First-principles data

| Compound | Symmetry | Case | Method | Remark | Result |
|---|---|---|---|---|---|
| orthorhombic V2SiO4 | Pnma, no. 62 | - | HSE06 | - | calculated VBM–CBM gap 3.00 eV |
| Na2CeO3 | C2/m | (10-1) surface | r²SCAN | - | E_vac − E_VBM 4.55 eV |
| trigonal B6O3N4 | P31m, no. 157 | - | r2SCAN+rVV10 | no self-trapped carrier was found | energy gain upon hole self-trapping 0.00 eV |
| orthorhombic Sn3GeO8 | Cmmm, no. 65 | - | the study of doping limits (r2SCAN, against HSE06's band edges) | - | p-type Fermi level limit above Ev 0.83 eV; E_CBM − E_pin for n-type doping -2.12 eV |